DFT results

hydroxylated w-ZnO(10-10), 3.0 OH_t + 3.0 OH_b + 3.0 H2O per nm², Si atom (in C4H13N2Si; bonded to H and 2 N, and to O of the surface) of the adsorbed product of the step O-H* + SiH(NMe2)3 → O-SiH(NMe2)2* + HNMe2, at a coverage of 0.75/nm² | r²SCAN+rVV10 (remark: the product may have lower forms) | interatomic distance between bonded Si and H atoms 1.49 Å | distance from Si to its nearest bonded N neighbour 1.71 Å | longest Si–N bond 1.76 Å | d(Si–O_surf) 1.61 Å | height above the topmost non-hydrogen atom of the adsorbate-free surface 1.5 Å